Task: estimate the HSE06-D3(BJ)//r2SCAN+rVV10 result for the reaction O-InMe2* + glycol → O-InMe(OCH2CH2OH)* + CH4 (co-reactant's ligand exchange; following O-H* + InMe3 → O-InMe2* + CH4; the grafted In is bonded to one O and one OH of the surface) on α-cristobalite SiO2(101) surface with 4.9 single silanol groups/nm² (1.63 nm² cell) (remark: r2SCAN+rVV10 missed its lab check on barriers).
Answer: activation barrier (from the adsorbed state) 1.23 eV, transition-state energy (relative to the separated reactants) 0.09 eV and reverse barrier (from the adsorbed products) 1.19 eV

Task: estimate the DD-PBE0 on HSE06 geometries result for a fluorine-on-oxygen substitution paired with a fluorine-on-oxygen substitution in cubic O3Y2 (Ia-3) (charge -1, spin 1/2, about C1 symmetry, nucleus: O with 4 Y at 2.22 to 2.28 Å, 3.97 Å from the atom with the most spin) (remark: the sign means little, as η is near 1).
Answer: quadrupole coupling eQVzz/h of ¹⁷O -0.82 MHz